First-principles data

Crystal & Symmetry & System & Theory & Remark & Result \\
\hline
cubic ZrCoNiZn & F$\bar{4}$3m, cubic & Va$_{Zr}^{0}$, pure-element reservoirs, 32-atom supercell & MACE-MPA-0 (machine-learned potential) & - & energy of formation 3.15 eV \\
monoclinic I & C2, monoclinic & Te$_{I}$ (site 3 of 4), site fraction 1/24 & TM & doubtful: it includes the strain energy of another functional's geometry & substitutional energy 0.72 eV \\
rock-salt HfC & Fm-3m & Cr substituting for Hf, 1 in 16 & GGA-PBEsol & - & unit-cell parameter a 4.582 Å; mean distance between the dopant and its 6 nearest neighbours 2.243 Å; relative variation of the volume per atom -1.639 % \\
monoclinic Fe$_8$Co$_2$Si & C2/m, monoclinic & - & HSEsol & - & electronic density of states near the Fermi level (within about 0.4 eV) 0.306 states/eV per atom; spin polarisation in the vicinity of the Fermi level -31.57 %; largest atomic spin magnetic moment 3.063 μ_B \\